Calculated properties

an O vacancy with added H and F near the interface of amorphous Al2O3 on amorphous InGaZnO4 (within non-crystalline InGaZnO4, 0.7 Å from interface no. 2) was studied in TASK (remark: one site in one model; one charge is only metastable; an unsure charge correction; the same calculation in HSE06 missed its lab check), where its transition level above valence band of amorphous InGaZnO4 (+2/+1) equals 5.08 eV.
interstitial O near the interface of amorphous HfO2 on amorphous InGaZnO4 (1.8 Å into the amorphous HfO2 from interface 1, bonded to 3 Hf at charge +2, bonded to 1 Ga + 2 Hf + 1 In at charge -2) was studied in TASK (remark: one site in one model; one charge is only metastable; the defect moves or rebonds away from this site; the same calculation in HSE06 missed its lab check), where its transition level above valence band of amorphous InGaZnO4 (+1/0) equals -0.13 eV.